Computed values

ScOsSi (P4/nmm) by r2SCAN meta-GGA -> density 8.35 g/cm³, energy above competing phases 167 meV/atom, cohesive energy 6.29 eV/atom, states at Fermi level 0.62 per eV per atom
InAs on Al3GaSb4 at −1% strain, cation first by DFT (PBEsol) -> size of the barrier's strain 0.0323 %